We ran CCSD(T)//ωB97X-D3(BJ) on TaClBr3⁺ formation from gas-phase TaClBr4 (e⁻ + TaClBr4 → TaClBr3⁺ + Br + 2e⁻) (remark: not checked against measurements) and found that its thermochemical threshold energy at 0 K is 9.76 eV.